First-principles data

ZnSnN$_2$ in No. 160, +2.25% biaxial strain in the (11-20) plane | PBE+D3(BJ) | strain energy 10.51 meV per atom | average in-plane normal stress (+ tensile, − compressive) 5.253 GPa